Computed values

Crystal  Method  Debye temperature (Θ_D) [K]  experiment
D019 Mg3Cd  r2SCAN0  316  Debye temperature 290 K (measured at about half the Debye temperature)